Calculated properties

Crystal & Symmetry & System & Functional & Remark & Result \\
\hline
AgIn$_5$Sb & I4mm, tetragonal & (100) facet, film thickness 6.6 Å & DFT (PBEsol) & doubtful: the cells may differ in a second way, such as a distortion that only some of them made, so their differences needn't come from the stated change & DOS within ~0.2 eV of E$_F$ 0.337 states/eV per atom \\
PtTeCl$_2$ & P$\bar{1}$, triclinic & freestanding sheet, 1L nanosheet & hybrid DFT (HSE06) & - & calculated minimum direct band gap 2.357 eV \\
TiVN & P2$_1$/c, monoclinic & - & DFT (r2SCAN) & - & lattice parameter a 5.011 Å; lattice parameter b 4.609 Å; lattice constant c 5.831 Å; mass density 5.564 g/cc; average nearest-neighbor distance ⟨d$_{NN}$⟩ 2.017 Å; interaxial angle β in the conventional cell 90.21 ° \\
2H-vanadium disulfide & P6$_3$/mmc, hexagonal & freestanding sheet, thickness of 4 layers & r²SCAN+rVV10 & - & net magnetic moment μ 0.32 μ_B/atom \\